Task: estimate the r2SCAN meta-GGA result for the (100) surface of CsCu2Cl2I (P21/m) (21.2 Å film).
Answer: ionization energy 4.55 eV